Computed values

DFT-HSE06 run on c-silicon, complex formed by substitutional S and interstitial C, charge +1, spin 1/2, about Cs symmetry, nucleus: Si with 1 S at 2.26 Å and 3 Si at 2.32 to 2.38 Å, 3.25 Å from the atom with the most spin, mean of 2 alike (remark: the isotropic part lacks core polarization) finished: isotropic ²⁹Si hyperfine coupling a = -20.5 MHz, axial ²⁹Si hyperfine coupling b (A∥ = a + 2b) = -5.39 MHz